revPBE+D3(BJ) predicts that B4N2AsP (P1) has a density of states within about 0.4 eV of the Fermi level of 0.125 states/eV per atom.

DFT-PBE gives a Nb_{Te} center in tetragonal Fe2 O6 Te1 (No. 136) (1 in 4) (remark: not the ground state) a density of states within about 0.4 eV of the Fermi level of 0.487 states/eV per atom, a spin polarisation near the Fermi level of -57.62 %, a net spin moment of the cell of 25.01 μB and a largest spin moment on one atom of 3.531 μB.